Computed values

| formula | space group | theory | result |
|---|---|---|---|
| HgTl | Pm-3m, cubic | DFT (r2SCAN) | permittivity at 633 nm (ε1) -9.7; permittivity at 633 nm (ε2) 4.4 |
| CaAu3Sn3 | P2_1/m, monoclinic | DFT (r2SCAN) | states at the Fermi level per eV per atom of its element (Ca 3d) 0.26; states at the Fermi level per eV per atom of its element (Au 5d) 0.059; states at the Fermi level per eV per atom of its element (Sn 5s) 0.077; states at the Fermi level per eV per atom of its element (Sn 5p) 0.46 |
| Na3Sr2MoO6 | C2/m, monoclinic | r²SCAN+U shifted to the HSE06 gap | refractive index at 589 nm (at 14° from c) 1.98; refractive index at 589 nm (at 49° from b) 2.00; refractive index at 589 nm (at 43° from b) 2.05 |
| Ag15Nb2V3S20 | P-42m, tetragonal | r²SCAN+rVV10 | electron density of states mass 8.9 m_e; effective density of conduction states at 300 K 6.6e+20 per cm³; distance to the next conduction band 0.00 eV; hole mass 0.95 m_e; hole density of states mass 1.2 m_e; effective density of valence states at 300 K 3.4e+19 per cm³ |